## CaCu4Si3 in P4/mmm
r2SCAN results
B0: 111 GPa